Computed values

Task: estimate the PBEsol on HSE06 geometries result for a F substitutional on O adjacent to a Sc substitutional on Mg in MgO in Fm$\bar{3}$m, cubic (charge 0, spin 1, about Cs symmetry, nucleus: O with 6 Mg at 2.06 to 2.14 Å, 3.62 Å from the atom with the most spin) (remark: the ground state is unsure; not a gapped ground state in this method).
Answer: isotropic ¹⁷O HFCC -42.4 MHz, electron–nuclear dipolar coupling constant T for ¹⁷O (A∥ = A$_{iso}$ + 2T) -2.62 MHz, eQV_zz/h at the ¹⁷O nucleus 0.00 MHz and site spin magnetisation (Voronoi-cell integration) 0.049 electrons